ZnAl2P2I2 (space group Fmm2), C2 order with 100% unlike pairs by r²SCAN (remark: doubtful: it includes the strain energy of another functional's geometry) → E − E(C2 order, 50% unlike pairs) -7.640 meV per atom